Computed values

Within RPBE, Ag1 Au2 Sn2 (P3m1, No. 156) is found to have a density of states within about 0.2 eV of the Fermi level of 0.392 states/eV per atom.

Bi2 Sn1 Sr1 (I4/mmm, No. 139) (+1.6% uniaxial strain along [110]) was studied in GGA-PBE, where its density of states within about 0.2 eV of the Fermi level equals 0.606 states/eV per atom, its energy relative to the unstrained cell equals 0.904 meV/atom and its uniaxial stress, positive in tension equals 0.466 GPa.